First-principles data

Ba2Ge2AsP3 (space group C2, No. 5) by M11 -> calculated band gap 4.66 eV
Na3SiTe3 (space group C2/m, No. 12) by PBEsol (remark: without LO-TO splitting) -> highest optical phonon frequency at Γ 482 cm^-1
In5P2As3 (space group I-4m2, No. 119) by r2SCAN -> effective mass of electrons 0.03 m0
TiNbSi4 (space group F222), -3.6% uniaxial strain along [010], other dimensions held by r2SCAN -> density of states within about 0.2 eV of the Fermi energy 0.239 states/eV per atom, ΔE vs. the undeformed cell 21.14 meV atom⁻¹, uniaxial stress (+ tensile, − compressive) -13.60 GPa
SiCl3 (space group R-3), at 1.5 GPa by HSE06+D3 -> strong-absorption edge at α = 10 × 10⁴ cm⁻¹ 6.470 eV, reflectance (589 nm) 7.198 %, index of refraction at 589 nm 1.733, extinction coefficient at 589 nm 0.000, index of refraction at 193 nm 2.329, extinction coefficient at 193 nm 0.081
LaMn2GeSi (space group I4mm, No. 107) by PBEsol+DMFT -> maximum PM-phase persistent d-shell moment 2.129 μB, highest instantaneous on-site magnetic moment of the d electrons 2.747 μB
SnGeSi2O8 (space group Pm) by MACE-MPA-0 (machine-learned potential) -> B0 228 GPa
SrNiSeO6 (space group P312) by r2SCAN -> crystal density 4.811 g/cc, mean nearest-neighbour distance 1.885 Å, unit-cell parameter a 4.848 Å, c-axis length 5.447 Å, average Se-site bond length (6 nearest neighbors) 1.800 Å